First-principles data

- Au2BiPd9 (P4/mmm): r²SCAN shortest Pd–Au bond length 2.78 Å, d_NN(Pd–Pd) 2.79 Å, shortest Pd–Bi bond length 2.86 Å
- Cu4Ge3SnY2 (P-4m2): r²SCAN average net Bader charge per Y atom 1.73 e, average net Bader charge per Cu atom -0.36 e, average net Bader charge per Sn atom -0.01 e, average net Bader charge per Ge atom -0.67 e